First-principles data

According to PBE0-D3(BJ)//ωB97X-D3(BJ), the gas-phase dissociation ZnMePh → ZnMe + Ph (remark: not checked against measurements) has a 0 K bond dissociation energy of 3.40 eV.

At the r²SCAN-D4//ωB97X-D3(BJ) level, the gas-phase dissociation PtO(OH)2 → PtO(OH) + OH (remark: not checked against measurements) shows a 0 K bond dissociation energy of 2.32 eV.